Calculated properties

Q: What does DFT (PBE) give for tetragonal Fe4Ni in I4/mmm, #139?
A: The lattice parameter a is 2.867 angstrom, the cell length c is 14.21 angstrom, the ρ_calc is 8.024 g/cm3, the average distance from each atom to its closest neighbor is 2.474 angstrom and the minimum interatomic distance is 2.473 angstrom.